interface model of monoclinic HfO2(001) on a-SiO2, Si atom (bonded to 4 O at 1.61 to 1.65 Å; 2.6 Å from the defect's centre; 1.2 Å into the amorphous SiO2 from the interface) at an O vacancy (charge +2; 0.6 Å into the amorphous SiO2 from the interface) in a stack
functional: PBEsol ΔSCF on HSE06 geometries
remark: atoms' shifts narrowly missed their lab check; one small model of the interface; the frozen core made Si's shifts 12% too large in test molecules
Si 2p chemical shift relative to the same atom in the absence of the defect: 1.34 eV
contribution of initial-state effects to the silicon 2p XPS shift compared with the same atom without the defect: 1.27 eV
final-state component of the Si 2p CLS vs. the same atom in the defect-free cell: 0.07 eV

SiO2 on (001) silicon, Si atom (bonded to 3 O at 1.60 to 1.62 Å and 1 Br at 2.20 Å; bonded to the added Br; 3.2 Å into the amorphous SiO2 from the interface) at a Si dangling bond (backed by three O) with added Br (charge 0; 2.9 Å into the amorphous SiO2 from the interface) in a stack
functional: r2SCAN ΔSCF on HSE06 geometries
remark: atoms' shifts narrowly missed their lab check; one small model of the interface; the frozen core made Si's shifts 12% too large in test molecules
Si 2p chemical shift relative to the same atom in the absence of the defect: 0.75 eV

4H-SiC with SiO2 films on its polar faces, Si atom (bonded to 3 O at 1.64 to 1.66 Å and 1 Si at 2.49 Å; 1.3 Å from the defect's centre; 4.6 Å into the amorphous SiO2 from the interface at the C face (000-1) of 4H-SiC) at an O vacancy (charge 0; 4.3 Å into the amorphous SiO2 from the interface at the C face (000-1) of 4H-SiC) in a stack
functional: HSE06 ΔSCF
remark: atoms' shifts narrowly missed their lab check; one small model of the interface; the frozen core made Si's shifts 12% too large in test molecules
Si 2p chemical shift relative to the same atom in the absence of the defect: -0.72 eV

4H-SiC (P63mc), Cl on C's site next to Sc on Si's site, 4H polytype, charge -2, on the C site with 4 Si at 1.88 to 1.90 Å and the Si site with 4 C at 1.88 to 1.89 Å, atom: Si with 3 C at 1.85 to 1.86 Å and 3 Si at 2.43 to 2.51 Å, 2.6 Å from the defect
functional: r2SCAN ΔSCF
remark: such values missed their lab check; the frozen core may make Si's shifts 10 to 20% too large
ΔEB(Si 2p) relative to the same site in the perfect lattice: -1.64 eV
Si 2p XPS chemical shift vs. the mean of all silicon sites in the defect-free crystal: -1.62 eV
initial-state Si 2p binding-energy shift with respect to the corresponding site in the pristine crystal: -1.24 eV
final-state contribution to the Si 2p core-level shift relative to the same site in the perfect crystal: -0.40 eV